DFT results

compound & case & method & remark & 0 K dissociation energy [eV] \\
\hline
reaction Co(O)H⁺(g, rearranged) → CoO(g) + H⁺(g) & - & ωB97M-V//ωB97X-D3(BJ) & not checked against measurements; unsure, as CCSD(T) disagrees & 9.49 \\
the gas-phase dissociation Rh(Me-amd)(C2H4)2⁻ → Rh(C2H4)2⁻ + Me-amd & Me-amd: N,N'-dimethylacetamidinato & ωB97M-V//ωB97X-D3(BJ) & not checked against measurements & 2.42 \\
formation of the H⁺ fragment ion from gaseous TeH(SiH3)⁺ by neutral loss of Te(SiH3) & - & ωB97M-V//ωB97X-D3(BJ) & not checked against measurements & 7.65 \\
gas-phase dissociation ScCp2⁻ → ScCp⁻ + Cp & - & ωB97M-V//ωB97X-D3(BJ) & not checked against measurements; a ground state's spin is unsure; more diffuse functions might bind the anion more; the ion is at best metastable & 3.75 \\